* adsorbed MoHCl₃ on Mo(110): optB88-vdW//rev-vdW-DF2 (remark: the same calculation in rev-vdW-DF2 missed its lab check; some starts fell apart, so it may be short-lived) formation energy relative to Mo(s), HCl(g) and H₂(g) -5.22 eV
* adsorbed CH₃NHCH on Co(0001): rev-vdW-DF2 (remark: this method missed its lab check) formation energy w.r.t. CH₄(g) + NH₃(g) + H₂(g) 1.75 eV
* interstitial H2O (molecular or as 2 OH) in low-density amorphous InGaZnO₄ (ρ = 5.53 g/cm³), at a site beside a void where it rests at charge 0 as two hydroxyls, with O bonded to Ga at 1.97 Å, In at 2.15 Å, and O bonded to Ga at 1.93 Å, In at 2.16 Å, Fermi level at the conduction band minimum, against water vapour: DFT-HSE06 (remark: a learned potential made the glass; not checked against measurements, and a related check on crystals missed; without dispersion; one site in one model) E^f (q = 0) -0.64 eV
* hydrogen interstitial close to the amorphous Al₂O₃/amorphous In₃GaZn₂O₈ interface, 5.8 Å into the amorphous Al2O3 from interface 1, bonded to 1 O at charge +1, bonded to 2 Al at charge -1, Fermi level at the VBM of amorphous In3GaZn2O8, against H2 molecules: DFT-r2SCAN (remark: one site in one model; its depth differs with its charge; not checked against measurements) defect formation energy E_f for q = +1 -1.67 eV, defect formation energy E_f for q = -1 3.56 eV
* Mo(HCl)NCl₄(ads) on β-Mo₂N(001) (Mo/N-term.): optB88-vdW//rev-vdW-DF2 (remark: the same calculation in rev-vdW-DF2 missed its lab check) formation energy relative to Mo(s), HCl(g), NH₃(g) and H₂(g) -6.49 eV
* adsorbed PF₂ on silicon-terminated MoSi₂(101̄1) (hexagonal polymorph): RPBE//rev-vdW-DF2 (remark: the same calculation in rev-vdW-DF2 missed its lab check; the surface itself rearranges) formation energy w.r.t. HF(g) + PH₃(g) + H₂(g) -1.17 eV
* atomic hydrogen adsorbed on iridium (111) with oxygen preadsorbed at 9.7 atoms/nm², 1.03 nm² cell: rev-vdW-DF2 (remark: this method missed its lab check on clean surfaces; the layer rearranges into a higher form than its reference, and a lower one may exist; the search may have missed a lower arrangement of the layer) E_f [reference species: H₂(g)] -0.05 eV, E_ads − E_ads(clean surface), positive if weaker 0.45 eV
* adsorbed CH₂CCHC on Ru(101̄5): r²SCAN+rVV10//rev-vdW-DF2 (remark: the same calculation in rev-vdW-DF2 missed its lab check) formation energy (reference species: CH₄(g), H₂(g)) 3.31 eV
* CCC on Al-terminated gamma-TiAl(110): RPBE//rev-vdW-DF2 (remark: the same calculation in rev-vdW-DF2 missed its lab check) formation energy (reference species: CH₄(g), H₂(g)) 4.69 eV
* atomic oxygen adsorbed on rhodium (111) with carbon preadsorbed at 4.0 atoms/nm², 1.01 nm² cell: RPBE//rev-vdW-DF2 (remark: the same calculation in rev-vdW-DF2 missed its lab check on clean surfaces) formation energy (reference species: H₂O(g), H₂(g)) 0.94 eV, E_ads − E_ads(clean surface), positive if weaker 0.33 eV
* SiHF adsorbed on the Co/Si-terminated CoSi(100) surface: RPBE//rev-vdW-DF2 (remark: the same calculation in rev-vdW-DF2 missed its lab check) formation energy w.r.t. HF(g) + SiH₄(g) + H₂(g) -1.34 eV
* Al(Me-amd)(CH3) adsorbed on Al-terminated θ-CuAl2(001), Me-amd: N,N'-dimethylacetamidinate: r²SCAN+rVV10//rev-vdW-DF2 (remark: the same calculation in rev-vdW-DF2 missed its lab check) formation energy relative to Al(s), CH₄(g), NH₃(g) and H₂(g) 3.10 eV